[PET-OMat-S (machine-learned potential)] orthorhombic HfTiNbSi6 (hafnium titanium niobium silicide) (Imm2) (remark: without LO-TO splitting): top zone-centre optical mode = 329 cm⁻¹
[SevenNet-0 (machine-learned potential)] tetragonal SrCo2Ga2 intermetallic (I4/mmm) (remark: without LO-TO splitting): top zone-centre optical mode = 267 cm⁻¹